Calculated properties

- ZnAuAgSiS4 in I-4, no. 82: DFT-LDA me* 0.14 m0